gaseous VOCl3, name: trichlorooxovanadium
functional: B2GP-PLYP-D3(BJ)//ωB97X-D3(BJ)
remark: not checked against measurements; spin-contaminated
vertical ionization potential: 11.81 eV

a-Si3N4 slab terminated by NH2 (4.3 nm⁻²) and NH (4.3 nm⁻²), reaction CH3O3S* + H* → MeSO3H at a full inhibitor layer of methanesulfonic acid (bound by MeSO3H + NH2* → CH3SO3* + NH3; 3.4 per nm²), lateral cell area: 1.16 nm²
functional: transition-state theory on optB88-vdW//r²SCAN+rVV10
remark: r2SCAN+rVV10 missed its lab check on layers' densities and losses; its edge-sharing tetrahedra may be unusually reactive; one patch of a glass that a learned potential made; the slab has a lower form
Arrhenius activation energy for product desorption into the gas phase at 250 °C: 1.18 eV
log10(k_des/s⁻¹) of the gaseous product at 250 °C: 5.9

zincblende zinc selenide (#216), point defect Cu_i
functional: HSE06 hybrid DFT
Cu–Se nearest-neighbour bond length for charge +1: 2.48 angstrom

monoclinic hafnia, Si_Hf-O_i associate, charge +1, spin 1/2, about C1 symmetry, nucleus: O with 1 O at 1.32 Å and 2 Hf at 2.20 to 2.53 Å, 1.32 Å from the atom with the most spin
functional: HSE06 hybrid DFT
isotropic ¹⁷O HFCC: -28.5 MHz
A_dip(¹⁷O) (A∥ = A_iso + 2A_dip): -61.3 MHz
¹⁷O nuclear quadrupole coupling e²Qq/h: -15.2 MHz
ηQ: 0.78
Voronoi spin population of the atom: 0.337 electrons
PAW-sphere s spin population of the atom: 0.005 electrons

silicon-I, Ga_Si-V_Si associate, charge 0, spin 1/2, about Cs symmetry, nucleus: Si with 4 Si at 2.36 Å, 5.92 Å from the atom with the most spin
functional: r²SCAN on HSE06 geometries
remark: the isotropic part lacks core polarization
Si-29 contact hyperfine constant: -11.7 MHz
²⁹Si dipolar hyperfine coupling T (A∥ = a_iso + 2T): -1.55 MHz

rearranged OH-bearing amorphous SiO2 surface at an adsorbed HF coverage of 0.7 nm⁻², lateral cell area of 1.45 nm²
functional: HSE06//r²SCAN+rVV10
remark: a rebuilt layer, which a real surface needn't reach; one patch of a glass that a learned potential made
ΔE_vac vs. the unmodified surface (referenced to the potential deep in the slab): 0.36 eV

the reaction SiH3SiHSiH3* → SiH3SiH* + SiH3* on Si-terminated tetragonal MoSi2(112)
functional: harmonic transition-state theory on rev-vdW-DF2
remark: this method missed its lab check on barriers; the saddle is mainly another motion than the bond's breaking
log10 k_fwd (s⁻¹) at 200 °C: 6.4
log10 k_fwd (s⁻¹) at 300 °C: 7.4
log10 k_fwd (s⁻¹) at 400 °C: 8.1
log₁₀(k_−1/s⁻¹), reverse step, per site with θ = 1 for each reacting adsorbate, T = 300 °C: 3.2

MoCl adsorbed on Mo(321) with an Si precoverage of 16.2 nm⁻², simulation cell of 1.11 nm² in the surface plane
functional: RPBE//rev-vdW-DF2
remark: the same calculation in rev-vdW-DF2 missed its lab check on clean surfaces
formation energy (reference species: Mo(s), HCl(g), H2(g)): -1.16 eV

gaseous CoCp(CO)2
functional: PBE0-D3(BJ)
shortest Co-C distance, centre to ligand: 1.723 angstrom
d_max(Co-C), center to ligand: 2.095 angstrom
intrinsic atomic orbital partial charge on the central cobalt: 0.65 e
Bader charge of the central Co atom: 0.60 e

gaseous BCl2(dmae), name: dichloro(2-dimethylaminoethoxy)borane
functional: ωB97M-V//ωB97X-D3(BJ)
remark: not checked against measurements
vertical ionization potential: 9.82 eV
AIE: 9.23 eV

gaseous GeMe(OMe)3, name: trimethoxy(methyl)germane
functional: ωB97M-V//ωB97X-D3(BJ)
energy of the relaxed cation relative to the cation at the neutral geometry: -0.69 eV

the gas-phase dissociation GeH(OH) → GeH + OH
functional: PBE0-D3(BJ)//ωB97X-D3(BJ)
remark: not checked against measurements
ΔE_diss(0 K): 4.16 eV

tetragonal perovskite BTO, point defect Mg_i, dopant-favourable growth limit, μ_Mg − μ_Mg(elemental) = -0.55 eV
functional: r²SCAN with HSE06 band edges + a hydrogenic model with r²SCAN's band mass
remark: the perfect host is probably unstable at 0 K; a lower state may be missing; not checked against measurements
defect formation energy ΔHD,q (q = +1, EF = EV): -0.22 eV
defect formation energy ΔHD,q (q = 0, EF = EV): 3.08 eV

bare WC(0001), ending in W, reaction MoOCl4 → MoOCl3* + Cl*, 0.88 nm² cell
functional: r²SCAN+rVV10
remark: not checked against measurements
reaction energy to the adsorbed products, relative to the separated reactants: -6.37 eV

BaGa2H2 (#164), r2SCAN-optimized geometry
functional: r2SCAN meta-GGA
remark: its Fermi surface is small, so slight doping could change this greatly
resistivity–mean free path product for transport along a, constant-λ approximation: 167 ×10⁻¹⁶ Ω m²
ρ₀λ product along c (constant mean free path approximation): 233 ×10⁻¹⁶ Ω m²
ρ·λ (constant-MFP model, with ρ taken as 3/Tr σ): 184 ×10⁻¹⁶ Ω m²

gas-phase DEA reaction SiH2(CF3) + e⁻ → SiH(CF3)⁻ + H
functional: ωB97M-V//ωB97X-D3(BJ)
remark: not checked against measurements
Eth (thermochemical, 0 K): 1.05 eV

V_O–2H complex in low-density a-InGaZnO4 (5.24 g/cm³), per-site values, averaged
functional: DD-PBE0 + transition-state theory with r²SCAN prefactors
remark: a learned potential made the glass; not checked against measurements
decimal logarithm of the per-second rate of the lowest-barrier step from two metal-bonded H to one metal-bonded H plus a hydroxyl group at 100 °C, charge 0: -8.5
decimal logarithm of the per-second rate of the lowest-barrier step from two metal-bonded H to one metal-bonded H plus a hydroxyl group at 250 °C, charge 0: -2.3
decimal logarithm of the per-second rate of the lowest-barrier step from two metal-bonded H to one metal-bonded H plus a hydroxyl group at 400 °C, charge 0: 1.3

amorphous InGaO_x (In/Ga = 1/2), O atom (neighbours Ga at 1.81 Å (which has 4 O), Ga at 1.91 Å (4 O), In at 2.14 Å (5 O); 2.56 Å from the defect) at an O vacancy holding one H (charge +1; as H on metal; the missing O was bonded to 1 In and 2 Ga; nearest metals Ga at 1.9 Å, Ga at 2.0 Å, In at 2.3 Å, In at 3.3 Å and Ga at 3.5 Å)
functional: r²SCAN ΔSCF
remark: not checked against measurements; a learned potential made the glass; without the cell's charged background, about 0.2 eV higher per unit of positive charge
XPS chemical shift ΔEb of the O 1s level relative to its mean in the defect-free film: 0.33 eV

gaseous Hf(MeCp)(NMe2)2⁺, singlet, cation of: bis(dimethylamido)(methylcyclopentadienyl)hafnium
functional: ωB97X-D3(BJ)
bond angle ∠(N–Hf–N): 111 deg

single silicon adatom on a bare AlN(10-10) surface
functional: HSE06+D3(BJ)//r²SCAN+rVV10
remark: not checked against measurements
adatom binding energy relative to the free atom (negative = bound): -3.499 eV

vanadium disilicide (#180), (10-13)-oriented surface, outer planes as cut: V/Si2/Si/V2 at depths of 0.0/0.3/0.6/0.9 Å
functional: rev-vdW-DF2
remark: not checked against measurements
work function Φ: 4.61 eV
lab value: VSi2 (P6222): work function = 3.2 eV (298 K)

gaseous Ta(NEt2)2⁻, anion of: bis(diethylamido)tantalum
functional: ωB97M-V//ωB97X-D3(BJ)
remark: a ground state's spin is unsure
multiplicity of the most stable spin state: 3

gaseous TaCl4(O2CH), name: tetrachloro(formato)tantalum
functional: ωB97M-V without VV10//ωB97X-D3(BJ)
remark: not checked against measurements
isotropic static electronic polarizability: 17.4 Å3

amorphous oxide with a metal composition of In:Ga:Zn = 2:1:1, In atom (with a share of the trapped electrons; neighbours O at 2.08, 2.19, 2.29, 2.49 and 2.51 Å; nearest metal Ga at 2.62 Å; 2.97 Å from the defect) at interstitial H (charge -1; as a hydroxyl; nearest metals In at 2.8 Å, In at 2.8 Å, In at 2.9 Å, In at 3.0 Å and In at 3.1 Å)
functional: r²SCAN ΔSCF
remark: not checked against measurements; a learned potential made the glass; it may ionize in a larger cell; metals trap two of the electrons, and in HSE06 such forms are almost never as stable as charge +1; includes a lasting rearrangement of the glass; without the cell's charged background, about 0.2 eV higher per unit of positive charge
XPS chemical shift ΔEb of the In 3d level relative to its mean in the defect-free film: -0.44 eV

α-aluminum oxide, point defect Ir_Al, spin state with total moment 0 μB for defect charge 0 and 1 μB for defect charge -1
functional: DD-r²SCAN
remark: such barriers missed their lab check, and real ones can be far lower
Marcus electron-capture barrier, q = 0: 0.11 eV

AlPt (#198), unsupported 2.19-nm-thick nanosheet with (100) faces, made, 18 atomic planes, top and bottom both Al/Pt-terminated, each 0.92 Å from the next Al/Pt layer inward as cut, 300 K, transport along the in-plane <100> axis of lower conductance, from projections on atom-centered spheres
functional: r2SCAN meta-GGA
G_layer/G_total (ballistic, layer 1 from the top, Al/Pt): 8.4 %
G_layer/G_total (ballistic, layer 2 from the top, Al/Pt): 8.5 %
G_layer/G_total (ballistic, layer 3 from the top, Al/Pt): 4.3 %
G_layer/G_total (ballistic, layer 4 from the top, Al/Pt): 5.3 %
G_layer/G_total (ballistic, layer 5 from the top, Al/Pt): 3.7 %
G_layer/G_total (ballistic, layer 6 from the top, Al/Pt): 3.7 %

pristine (100) surface of TiC, reaction MoO2Cl2 → MoOCl2* + O*, lateral cell area: 1.21 nm²
functional: r²SCAN+rVV10
dTS(Mo–O) of the bond cleaved in the reaction: 2.58 angstrom
lower bound on the saddle-point imaginary frequency: 144 cm-1

surface reaction CH3C(CH3)O* + O* ⟶ CH3C(CH2)O* + OH* on the Cu(111) slab
functional: harmonic transition-state theory on r²SCAN+rVV10//rev-vdW-DF2
remark: the same calculation in rev-vdW-DF2 missed its lab check on barriers; a lower minimum lies just before the saddle
log10(kf/s⁻¹) at 200 °C, per site at unit coverages: 12.5
log10(kf/s⁻¹) at 300 °C, per site at unit coverages: 12.3
log10(kf/s⁻¹) at 400 °C, per site at unit coverages: 12.2

gas-phase dissociation SiH3(dmp) → SiH2(dmp) + H, dmp: 3-dimethylaminopropyl
functional: B2GP-PLYP-D3(BJ)//ωB97X-D3(BJ)
remark: not checked against measurements
ΔE_diss(0 K): 3.75 eV

amorphous In-Zn oxide (In:Zn = 1:1), O atom (bonded to 1 In and 2 Zn; 3.18 Å from the defect) at an O vacancy (charge +2; the missing O was bonded to 1 In and 3 Zn; nearest metals Zn at 1.9 Å, In at 2.1 Å, Zn at 2.2 Å, Zn at 3.1 Å and Zn at 3.2 Å)
functional: r2SCAN meta-GGA
remark: such values missed their lab check; a learned potential made the glass
C_Q(¹⁷O): 4.82 MHz
asymmetry parameter η of the electric field gradient tensor: 0.80

solid tungsten formation via WF6(g) + 3/2 SiH2Cl2(g) → W(s) + 3/2 SiF4(g) + 3 HCl(g)
functional: ωB97M(2) with measured sublimation enthalpies
remark: the same calculation in ωB97M-V missed its lab check
reaction enthalpy at 298 K: -3.45 eV

gas-phase ion-pair formation e⁻ + Hf(NMe2)3(OEt) → Hf(NMe2)2(OEt)⁺ + NMe2⁻ + e⁻
functional: B2GP-PLYP-D3(BJ)//ωB97X-D3(BJ)
remark: not checked against measurements
Eth (thermochemical, 0 K): 9.03 eV